zinc-blende GaAs (F-43m), Ga on As's site next to Ga on As's site, charge +1, spin 1/2, about Cs symmetry, nucleus: As with 4 Ga at 2.44 to 2.47 Å, 4.18 Å from the atom with the most spin, mean of 2 alike; r2SCAN on HSE06 geometries (remark: the ground state is unsure); arsenic-75 quadrupolar coupling constant CQ 15.9 MHz; N↑ − N↓ in the atom's Voronoi cell 0.049 electrons